First-principles data

crystal	symmetry	system	method	remark	anisotropic component (A∥ − A_iso)/2 of the ⁹¹Zr hyperfine tensor [MHz]
monoclinic ZrO₂	P2₁/c, No. 14	C_O, charge +3, spin 1/2, on the O site with 3 Zr at a mean 2.09 Å, about C1 symmetry, nucleus: Zr with 6 O at 2.06 to 2.21 Å and 1 C at 2.33 Å, 2.33 Å from the atom with the most spin	HSE06	the isotropic part lacks core polarization	-11.7
ordered Hf₀.₅Zr₀.₅O₂	Pc, No. 7	V_Hf–V_O center, polar orthorhombic phase, Hf and Zr in alternate (001) planes, charge -1, spin 1/2, on the O site with 2 Hf and 1 Zr at a mean 2.11 Å, about C1 symmetry, nucleus: Zr with 7 O at 2.04 to 2.29 Å, 2.1 Å from the atom with the most spin	DD-PBE0 on HSE06 geometries	this charge is never the stable one; the isotropic part lacks core polarization	-0.40